DFT results

L12 Al3Sc in Pm-3m, Co on Al's site by r²SCAN (remark: not checked against measurements) => strain sensitivity of the defect formation energy under [100] uniaxial tensile stress, signed maximum over orientations 22 meV/%